Calculated properties

One He atom in borophosphosilicate glass with three B and two P to 14 Si (modelled as Si28B6P4O75) (at one cell's bottleneck, in a ring of 7 Si, 1 B, 3 P and 11 O atoms, centred 2.42 Å from the nearest atom of the undisturbed glass, closest contact He to O 2.48 Å, at the transition state) was studied in r2SCAN+rVV10 (remark: the glass is a bond-switching model), where its harmonic vibrational frequency of the guest's highest mode with the glass atoms frozen equals 340 1/cm and its harmonic vibrational frequency of the guest's 2nd highest mode with the glass atoms frozen equals 230 1/cm. One H2 molecule in amorphous SiO2 of low density (at one cell's bottleneck, in a ring of 8 Si and 8 O atoms, centred 2.79 Å from the nearest atom of the undisturbed glass, closest contact H to O 2.58 Å, at the transition state) was studied in r2SCAN+rVV10 (remark: the glass is a bond-switching model), where its harmonic vibrational frequency of the guest's highest mode with the glass atoms frozen equals 4390 1/cm, its harmonic vibrational frequency of the guest's 2nd highest mode with the glass atoms frozen equals 350 1/cm, its harmonic wavenumber ν̃ of the 3rd highest guest mode in a rigid glass matrix equals 240 1/cm and its rigid-host harmonic frequency ω of guest mode 4 (in descending order of frequency) equals 190 1/cm. One H2O molecule in Al<sub>2</sub>SiO<sub>5</sub> in the amorphous state (static, min.-energy site, 1 cell, d(center–nearest atom) = 1.87 Å in pristine glass, min. contact d(H···O) = 1.39 Å) was studied in r2SCAN+rVV10 (remark: a learned potential made the glass; for the intact gas, which may also react with the glass), where its harmonic vibrational frequency of the guest's highest mode with the glass atoms frozen equals 2980 1/cm, its harmonic vibrational frequency of the guest's 2nd highest mode with the glass atoms frozen equals 2030 1/cm, its harmonic wavenumber ν̃ of the 3rd highest guest mode in a rigid glass matrix equals 1600 1/cm, its rigid-host harmonic frequency ω of guest mode 4 (in descending order of frequency) equals 1260 1/cm, its rigid-host harmonic frequency ω of guest mode 5 (in descending order of frequency) equals 1160 1/cm and its rigid-host harmonic frequency ω of guest mode 6 (in descending order of frequency) equals 860 1/cm. Within r2SCAN+rVV10, one HCl molecule in a-SiC:H with 42 at.% H (modeled as Si<sub>40</sub>C<sub>44</sub>H<sub>60</sub>) (most favorable site in one cell, center to nearest glass atom 2.44 Å before insertion, shortest contact after insertion 1.39 Å for H–H, no thermal motion) (remark: the glass is a bond-switching model; for the intact gas, which may also react with the glass) is found to have a harmonic vibrational frequency of the guest's highest mode with the glass atoms frozen of 2450 1/cm, a harmonic vibrational frequency of the guest's 2nd highest mode with the glass atoms frozen of 460 1/cm, a harmonic wavenumber ν̃ of the 3rd highest guest mode in a rigid glass matrix of 410 1/cm, a rigid-host harmonic frequency ω of guest mode 4 (in descending order of frequency) of 160 1/cm, a rigid-host harmonic frequency ω of guest mode 5 (in descending order of frequency) of 80 1/cm and a rigid-host harmonic frequency ω of guest mode 6 (in descending order of frequency) of 50 1/cm. One CH4 molecule in OSG network (SiCOH) of composition Si<sub>22</sub>C<sub>22</sub>O<sub>33</sub>H<sub>66</sub> with as many CH3 groups as silicon atoms (at the transition state in the bottleneck of one cell, centered 2.01 Å from the nearest atom of the unperturbed glass, shortest contact H···H 2.11 Å) was studied in r2SCAN+rVV10 (remark: the glass is a bond-switching model; what the saddle joins is unconfirmed; a lower path may be missing; the top is approximate, as no saddle converged), where its rigid-host harmonic frequency ω of guest mode 7 (in descending order of frequency) equals 1330 1/cm, its rigid-host harmonic frequency ω of guest mode 8 (in descending order of frequency) equals 1320 1/cm, its rigid-host harmonic frequency ω of guest mode 9 (in descending order of frequency) equals 1310 1/cm, its rigid-host harmonic frequency ω of guest mode 10 (in descending order of frequency) equals 310 1/cm, its rigid-host harmonic frequency ω of guest mode 11 (in descending order of frequency) equals 180 1/cm and its rigid-host harmonic frequency ω of guest mode 12 (in descending order of frequency) equals 170 1/cm. One CO2 molecule in a-C:H with a hydrogen content of 36 at.% (simulation cell C<sub>96</sub>H<sub>54</sub>) (at the TS in the bottleneck ring (21 C) of one supercell, centered 1.52 Å from the nearest atom of the undistorted network, nearest contact 1.83 Å (O–H)) was studied in r2SCAN+rVV10 (remark: the glass is a bond-switching model; for the intact gas, which may also react with the glass), where its harmonic vibrational frequency of the guest's highest mode with the glass atoms frozen equals 2440 1/cm, its harmonic vibrational frequency of the guest's 2nd highest mode with the glass atoms frozen equals 1360 1/cm, its harmonic wavenumber ν̃ of the 3rd highest guest mode in a rigid glass matrix equals 550 1/cm, its rigid-host harmonic frequency ω of guest mode 4 (in descending order of frequency) equals 510 1/cm, its rigid-host harmonic frequency ω of guest mode 5 (in descending order of frequency) equals 380 1/cm and its rigid-host harmonic frequency ω of guest mode 6 (in descending order of frequency) equals 230 1/cm. One Kr atom in AlN in the amorphous state (static, min.-energy site, 1 cell, d(center–nearest atom) = 0.85 Å in pristine glass, min. contact d(Kr···Al) = 2.40 Å) was studied in r2SCAN+rVV10 (remark: a learned potential made the glass; bonds of the glass change), where its harmonic vibrational frequency of the guest's highest mode with the glass atoms frozen equals 240 1/cm, its harmonic vibrational frequency of the guest's 2nd highest mode with the glass atoms frozen equals 180 1/cm and its harmonic wavenumber ν̃ of the 3rd highest guest mode in a rigid glass matrix equals 130 1/cm. One Ne atom in phosphorus-doped oxide (PSG) with 1 P per 8 Si (Si<sub>32</sub>P<sub>4</sub>O<sub>74</sub> cell) (TS geometry, bottleneck site of one supercell, within a ring formed by 9 Si, 1 P and 10 O atoms, centred 2.21 Å from the closest atom of the undistorted network, shortest contact Ne···O = 2.49 Å) was studied in r2SCAN+rVV10 (remark: the glass is a bond-switching model), where its harmonic vibrational frequency of the guest's highest mode with the glass atoms frozen equals 250 1/cm and its harmonic vibrational frequency of the guest's 2nd highest mode with the glass atoms frozen equals 180 1/cm. One CH4 molecule in hydrogenated amorphous silicon nitride (SiN:H) with 20% H (modelled as Si44N62H26) (at one cell's bottleneck, in a ring of 6 Si and 6 N atoms, centred 1.58 Å from the nearest atom of the undisturbed glass, closest contact H to H 1.75 Å, at the transition state) was studied in r2SCAN+rVV10 (remark: the glass is a bond-switching model), where its harmonic vibrational frequency of the guest's highest mode with the glass atoms frozen equals 3430 1/cm, its harmonic vibrational frequency of the guest's 2nd highest mode with the glass atoms frozen equals 3310 1/cm, its harmonic wavenumber ν̃ of the 3rd highest guest mode in a rigid glass matrix equals 3070 1/cm, its rigid-host harmonic frequency ω of guest mode 4 (in descending order of frequency) equals 2800 1/cm, its rigid-host harmonic frequency ω of guest mode 5 (in descending order of frequency) equals 1550 1/cm and its rigid-host harmonic frequency ω of guest mode 6 (in descending order of frequency) equals 1510 1/cm. One CO molecule in Si<sub>4</sub>O<sub>5</sub>N<sub>2</sub> in the amorphous state (at one cell's bottleneck, in a ring of 7 Si, 1 N and 6 O atoms, centred 2 Å from the nearest atom of the undisturbed glass, closest contact C to N 2.20 Å, at the transition state) was studied in r2SCAN+rVV10 (remark: a learned potential made the glass; for the intact gas, which may also react with the glass), where its harmonic vibrational frequency of the guest's highest mode with the glass atoms frozen equals 2070 1/cm, its harmonic vibrational frequency of the guest's 2nd highest mode with the glass atoms frozen equals 450 1/cm, its harmonic wavenumber ν̃ of the 3rd highest guest mode in a rigid glass matrix equals 370 1/cm, its rigid-host harmonic frequency ω of guest mode 4 (in descending order of frequency) equals 240 1/cm and its rigid-host harmonic frequency ω of guest mode 5 (in descending order of frequency) equals 160 1/cm. Within r2SCAN+rVV10, one Kr atom in amorphous carbon-doped silicon oxide (SiCOH) with a methyl/Si molar ratio of one third (represented by Si<sub>30</sub>C<sub>10</sub>O<sub>55</sub>H<sub>30</sub>) (static, min.-energy site, 1 cell, d(center–nearest atom) = 2.74 Å in pristine glass, min. contact d(Kr···H) = 3.02 Å) (remark: the glass is a bond-switching model) is found to have a harmonic vibrational frequency of the guest's highest mode with the glass atoms frozen of 50 1/cm, a harmonic vibrational frequency of the guest's 2nd highest mode with the glass atoms frozen of 40 1/cm and a harmonic wavenumber ν̃ of the 3rd highest guest mode in a rigid glass matrix of 20 1/cm. One HCl molecule in amorphous H<sub>12</sub>Si<sub>108</sub> (a-Si:H, 10 at.% H) (at one cell's bottleneck, in a ring of 11 Si atoms, centred 1.25 Å from the nearest atom of the undisturbed glass, closest contact H to H 1.99 Å, at the transition state) was studied in r2SCAN+rVV10 (remark: a learned potential made the glass; for the intact gas, which may also react with the glass), where its harmonic vibrational frequency of the guest's highest mode with the glass atoms frozen equals 2470 1/cm, its harmonic vibrational frequency of the guest's 2nd highest mode with the glass atoms frozen equals 550 1/cm, its harmonic wavenumber ν̃ of the 3rd highest guest mode in a rigid glass matrix equals 390 1/cm, its rigid-host harmonic frequency ω of guest mode 4 (in descending order of frequency) equals 280 1/cm and its rigid-host harmonic frequency ω of guest mode 5 (in descending order of frequency) equals 160 1/cm. One Ar atom in non-crystalline silicon oxycarbide containing 9 atom % C but no H (simulation cell Si<sub>42</sub>C<sub>10</sub>O<sub>64</sub>) (static, min.-energy site, 1 cell, d(center–nearest atom) = 3.45 Å in pristine glass, min. contact d(Ar···O) = 3.45 Å) was studied in r2SCAN+rVV10 (remark: the glass is a bond-switching model), where its harmonic vibrational frequency of the guest's highest mode with the glass atoms frozen equals 50 1/cm and its harmonic vibrational frequency of the guest's 2nd highest mode with the glass atoms frozen equals 30 1/cm. One He atom in amorphous hydrogenated silicon carbonitride (a-SiCN:H) containing 21 at.% hydrogen (Si<sub>46</sub>N<sub>32</sub>C<sub>26</sub>H<sub>28</sub> model) (static, min.-energy site, 1 cell, d(center–nearest atom) = 2.52 Å in pristine glass, min. contact d(He···H) = 2.52 Å) was studied in r2SCAN+rVV10 (remark: the glass is a bond-switching model), where its harmonic vibrational frequency of the guest's highest mode with the glass atoms frozen equals 180 1/cm and its harmonic vibrational frequency of the guest's 2nd highest mode with the glass atoms frozen equals 70 1/cm. One CO2 molecule in organosilicate glass (SiCOH) with CH2 as a quarter of its bridges (modelled as Si32C16O48H32) (at one cell's bottleneck, in a ring of 8 Si, 2 C and 6 O atoms, centred 1.58 Å from the nearest atom of the undisturbed glass, closest contact O to H 2.32 Å, at the transition state) was studied in r2SCAN+rVV10 (remark: the glass is a bond-switching model), where its rigid-host harmonic frequency ω of guest mode 7 (in descending order of frequency) equals 110 1/cm and its rigid-host harmonic frequency ω of guest mode 8 (in descending order of frequency) equals 100 1/cm. Within r2SCAN+rVV10, one H2O molecule in hydrogenated amorphous silicon carbonitride (SiCN:H) with 39% H (modelled as Si36N22C28H54) (at one cell's lowest site, centred 1.84 Å from the nearest atom of the undisturbed glass, closest contact O to H 1.83 Å, at rest) (remark: the glass is a bond-switching model; for the intact gas, which may also react with the glass) is found to have a rigid-host harmonic frequency ω of guest mode 7 (in descending order of frequency) of 220 1/cm, a rigid-host harmonic frequency ω of guest mode 8 (in descending order of frequency) of 140 1/cm and a rigid-host harmonic frequency ω of guest mode 9 (in descending order of frequency) of 90 1/cm. Within r2SCAN+rVV10, one N2 molecule in HfSiO<sub>4</sub> in the amorphous state (static, min.-energy site, 1 cell, d(center–nearest atom) = 2.97 Å in pristine glass, min. contact d(N···Hf) = 2.65 Å) (remark: a learned potential made the glass) is found to have a harmonic vibrational frequency of the guest's highest mode with the glass atoms frozen of 2500 1/cm, a harmonic vibrational frequency of the guest's 2nd highest mode with the glass atoms frozen of 230 1/cm, a harmonic wavenumber ν̃ of the 3rd highest guest mode in a rigid glass matrix of 190 1/cm, a rigid-host harmonic frequency ω of guest mode 4 (in descending order of frequency) of 120 1/cm, a rigid-host harmonic frequency ω of guest mode 5 (in descending order of frequency) of 70 1/cm and a rigid-host harmonic frequency ω of guest mode 6 (in descending order of frequency) of 60 1/cm. Within r2SCAN+rVV10, one He atom in Si<sub>2</sub>N<sub>2</sub>O in the amorphous state (static, min.-energy site, 1 cell, d(center–nearest atom) = 2.48 Å in pristine glass, min. contact d(He···O) = 2.50 Å) (remark: a learned potential made the glass) is found to have a harmonic vibrational frequency of the guest's highest mode with the glass atoms frozen of 330 1/cm, a harmonic vibrational frequency of the guest's 2nd highest mode with the glass atoms frozen of 240 1/cm and a harmonic wavenumber ν̃ of the 3rd highest guest mode in a rigid glass matrix of 100 1/cm. One Ar atom in amorphous Ta2O5 (at one cell's lowest site, centred 3.22 Å from the nearest atom of the undisturbed glass, closest contact Ar to O 3.23 Å, at rest) was studied in r2SCAN+rVV10 (remark: a learned potential made the glass), where its harmonic vibrational frequency of the guest's highest mode with the glass atoms frozen equals 90 1/cm, its harmonic vibrational frequency of the guest's 2nd highest mode with the glass atoms frozen equals 70 1/cm and its harmonic wavenumber ν̃ of the 3rd highest guest mode in a rigid glass matrix equals 60 1/cm. Within r2SCAN+rVV10, one CO2 molecule in amorphous organosilicate dielectric (SiCOH) averaging 0.67 methyl groups per silicon atom (simulated as Si<sub>27</sub>C<sub>18</sub>O<sub>45</sub>H<sub>54</sub>) (at the transition state in the bottleneck of one simulation cell, centered 1.99 Å from the nearest atom of the unperturbed glass, shortest contact O···H 2.29 Å) (remark: the glass is a bond-switching model; one of the path's saddles is unconfirmed, so the barrier may be too low; a lower path may be missing) is found to have a harmonic vibrational frequency of the guest's highest mode with the glass atoms frozen of 2410 1/cm, a harmonic vibrational frequency of the guest's 2nd highest mode with the glass atoms frozen of 1360 1/cm, a harmonic wavenumber ν̃ of the 3rd highest guest mode in a rigid glass matrix of 640 1/cm, a rigid-host harmonic frequency ω of guest mode 4 (in descending order of frequency) of 630 1/cm, a rigid-host harmonic frequency ω of guest mode 5 (in descending order of frequency) of 160 1/cm and a rigid-host harmonic frequency ω of guest mode 6 (in descending order of frequency) of 120 1/cm. Within r2SCAN+rVV10, one Ar atom in Al<sub>2</sub>O<sub>3</sub> in the amorphous state (one cell's bottleneck, TS, ring atoms: 6 Al + 6 O, center to nearest atom of undisturbed glass: 0.88 Å, shortest contact: Ar–Al 2.22 Å) (remark: a learned potential made the glass; bonds of the glass change; a lower path may be missing) is found to have a harmonic vibrational frequency of the guest's highest mode with the glass atoms frozen of 350 1/cm and a harmonic vibrational frequency of the guest's 2nd highest mode with the glass atoms frozen of 270 1/cm. One H2 molecule in InGaZnO<sub>4</sub> in the amorphous state (TS structure at the bottleneck window of one cell, a ring made up of 2 Ga, 1 In, 1 Zn and 4 O, centered 1.75 Å from the nearest atom of the guest-free glass, shortest contact r(H···O) = 1.88 Å) was studied in r2SCAN+rVV10 (remark: a learned potential made the glass; for the intact gas, which may also react with the glass; a lower path may be missing), where its harmonic vibrational frequency of the guest's highest mode with the glass atoms frozen equals 4090 1/cm, its harmonic vibrational frequency of the guest's 2nd highest mode with the glass atoms frozen equals 1100 1/cm, its harmonic wavenumber ν̃ of the 3rd highest guest mode in a rigid glass matrix equals 950 1/cm, its rigid-host harmonic frequency ω of guest mode 4 (in descending order of frequency) equals 890 1/cm and its rigid-host harmonic frequency ω of guest mode 5 (in descending order of frequency) equals 500 1/cm. Within r2SCAN+rVV10, one H2O molecule in a-SiO_x with x = 1.5 (simulation cell: Si<sub>44</sub>O<sub>66</sub>) (single-cell bottleneck in a ring containing 6 silicon and 6 oxygen atoms, center-to-nearest-atom distance 2.13 Å in the pristine glass, closest approach 1.79 Å between H and O, evaluated at the transition state) (remark: the glass is a bond-switching model) is found to have a harmonic vibrational frequency of the guest's highest mode with the glass atoms frozen of 3810 1/cm, a harmonic vibrational frequency of the guest's 2nd highest mode with the glass atoms frozen of 3660 1/cm, a harmonic wavenumber ν̃ of the 3rd highest guest mode in a rigid glass matrix of 1610 1/cm, a rigid-host harmonic frequency ω of guest mode 4 (in descending order of frequency) of 680 1/cm, a rigid-host harmonic frequency ω of guest mode 5 (in descending order of frequency) of 410 1/cm and a rigid-host harmonic frequency ω of guest mode 6 (in descending order of frequency) of 390 1/cm. One CH4 molecule in amorphous SiBCN with 8 at.% H (Si<sub>28</sub>B<sub>24</sub>N<sub>54</sub>C<sub>8</sub>H<sub>10</sub> model) (transition-state geometry, bottleneck of one supercell, Si8B3N11 ring, centered 1.61 Å from the nearest atom of the pristine host, shortest guest–host distance 1.89 Å for H···H) was studied in r2SCAN+rVV10 (remark: the glass is a bond-switching model; for the intact gas, which may also react with the glass), where its rigid-host harmonic frequency ω of guest mode 7 (in descending order of frequency) equals 1370 1/cm, its rigid-host harmonic frequency ω of guest mode 8 (in descending order of frequency) equals 1350 1/cm, its rigid-host harmonic frequency ω of guest mode 9 (in descending order of frequency) equals 1320 1/cm, its rigid-host harmonic frequency ω of guest mode 10 (in descending order of frequency) equals 600 1/cm, its rigid-host harmonic frequency ω of guest mode 11 (in descending order of frequency) equals 480 1/cm and its rigid-host harmonic frequency ω of guest mode 12 (in descending order of frequency) equals 440 1/cm.